We ran DD-PBE0 on HSE06 geometries on substitutional K on the Ga site in wurtzite GaN [No. 186] (charge -1, spin 1/2, about Cs symmetry, nucleus: Ga with 4 N at 1.94 to 1.98 Å, 4.95 Å from the atom with the most spin) and found that its ⁶⁹Ga quadrupole coupling constant is 4.49 MHz and its Voronoi spin population of the atom is 0.000 electrons.